[r2SCAN+rVV10] clean NiSi(010) (Pnma setting, b the shortest axis), surface Si atom (bonded to 4 Ni and Si, and to C and Ni of the adsorbate; level with the adsorbate-free surface's top heavy atom) beside intact adsorbed Ni(CO)4, 0.89 nm⁻² coverage (remark: the thin slab distorts; the surface is metastable, as it has a lower form; partly dissociated, with a bond stretched by over 18%; at best metastable, as a reacted form is lower): distance from Si to its nearest bonded Ni neighbour = 2.32 angstrom, distance from Si to its farthest bonded Ni neighbor = 2.63 angstrom, bond length d(Si-Si) = 2.45 angstrom, r(Si_surf–C_ads) = 1.98 angstrom, r(Si_surf–Ni_ads) = 2.43 angstrom